At the PET-OMAD-S (machine-learned potential) level, the PbSiGe2(010) surface (Pmn2_1, orthorhombic) (8.5 Å thin film) shows a specific surface energy of 0.59 J/m².